Calculated properties

Crystal, Symmetry, System, Functional, Strain perpendicular to the (0001) plane [%]
Co₂PdSn₄, "R3̄m, #166", +0.75% equibiaxial strain in (0001), r²SCAN, -0.651
In2Al3As3P2, R3m, -1% biaxial strain in the (0001) plane, r²SCAN, 0.534
Ti₂ZrS₄Se₂, "P3m1, #156", -1% equibiaxial strain in (0001), r²SCAN+D3(BJ), 0.483
alpha-rhombohedral B, -, -2.4% equibiaxial strain in (0001), r²SCAN, 0.323
YbHgSn, "P6₃mc, #186", -1% equibiaxial strain in (0001), r²SCAN, 0.871
δ-AuSn, P63/mmc, -1.2% biaxial strain in the (0001) plane, r²SCAN, 0.881
h-BN, P63/mmc, +1.2% biaxial strain in the (0001) plane, r²SCAN+rVV10, -0.012
CsRbLa₂O₄, "P6̄m2, #187", +1.5% equibiaxial strain in (0001), r²SCAN, -0.875
10H-ZnS, P63mc, -2.4% biaxial strain in the (0001) plane, r²SCAN, 1.526
NaLi₂BiI₆, "R3, #146", -1.5% equibiaxial strain in (0001), r²SCAN, 1.232
Sn2S3Te, P-3m1, +0.5% biaxial strain in the (0001) plane, r²SCAN+D3(BJ), -0.469
AlBN₂, "P3m1, #156", -0.5% equibiaxial strain in (0001), r²SCAN, 0.171
ilmenite-type MnNiO3, R-3, -3% biaxial strain in the (0001) plane, HSE06, 2.545
VS₂, "R3̄m, #166", +0.8% equibiaxial strain in (0001), r²SCAN+D3(BJ), 0.491
CdI2-type SiS₂, "P3̄m1, #164", +1.5% equibiaxial strain in (0001), HSE06+D3, -0.523
GeSi₅, "P3m1, #156", -1.5% equibiaxial strain in (0001), r²SCAN, 0.601
Sn₂SSeTe₂, "P3m1, #156", -1% equibiaxial strain in (0001), r²SCAN+D3(BJ), 1.167
Sn₂GeSi, "R3m, #160", -1.5% equibiaxial strain in (0001), r²SCAN, 0.647
Cd₄Zn₃S₅Te₂, "R3m, #160", -1% equibiaxial strain in (0001), r²SCAN, 0.708
ZnCd₄S₂Se₃, "R3m, #160", +2% equibiaxial strain in (0001), HSE06, -1.531
TiF, "R3̄m, #166", -1% equibiaxial strain in (0001), r²SCAN+D3(BJ), 0.749
GeSi₃, "R3m, #160", +1.6% equibiaxial strain in (0001), r²SCAN, -0.586
Mg₂Zn₂S₃Te, "R3m, #160", +1.5% equibiaxial strain in (0001), HSE06, -0.924
2H-AlP, -, -1.6% equibiaxial strain in (0001), r²SCAN, 0.772